crystal, symmetry, system, theory, remark, result, observed
LaPb2TaO6, "C2/m, no. 12", under biaxial strain of +2.4% in the (001) plane, r²SCAN, -, mean electron mass 0.37 m_e, -
RbLaS2, R-3m, -1.2% biaxial strain in the (10-10) plane, HSE06@PBE, -, computed smallest direct gap 3.761 eV, -
AlSb, F-43m, -, PBE, -, hole mass (harmonic mean over directions) 0.174 m_e, hole mass = 0.4 m_e (mean value)
Pb2SnZrO6, "P4/mmm, no. 123", -, SevenNet-l3i5 (machine-learned potential), -, energy of formation -1.88 eV/atom, -
InF3, "P-3m1, no. 164", under 12 GPa, PBEsol, -, lattice constant a 3.640 Å; lattice constant c 4.050 Å; density 6.139 g/cm³; mean distance to the nearest neighbour 2.103 Å, "InF3 (hexagonal, R-3c) at ambient pressure: density = 4.39 g/cm³ (298 K)"
Ba3ZrTi2O9, "P4mm, no. 99", uniaxial strain ∥ [100]: +1%, PBEsol, -, volume 13.5 Å³/atom, -
Al3As2Sb, "P3m1, no. 156", "uniaxial ε_[1-100] = +1.5%, ε⊥ = 0", PBEsol, -, computed smallest direct gap 0.252 eV, -
In2Al3As5, "C2, no. 5", under biaxial strain of +2% in the (001) plane, PBE, -, "hole mass (harmonic mean over directions) 0.110 m_e; energy relative to the unstrained cell 6.735 meV/atom; mean in-plane stress, positive in tension 2.059 GPa", -
Rh3Al4, "I4/mmm, no. 139", -, PBEsol, -, density 6.779 g/cm³; mean distance to the nearest neighbour 2.528 Å; lattice constant a 4.113 Å; lattice constant c 12.06 Å; mean distance from the Rh site to its first shell of neighbours 2.611 Å, -
CdZn2O3, "Imm2, no. 44", "under biaxial strain of +1.5% in the (001) plane, other dimensions fixed", HSE06@PBE, -, computed band gap 1.70 eV, -
Mo2Se2TeS, -, "ultrathin sheet, ε_biax = +0.75% in plane", PBE, -, "energy relative to the unstrained cell 1.410 meV/atom; mean in-plane stress, positive in tension 0.898 N/m", -
Si2GeSn, "P-4m2, no. 115", under biaxial strain of +2.4% in the (001) plane, LDA, without LO-TO splitting, top optical phonon 363 cm-1, -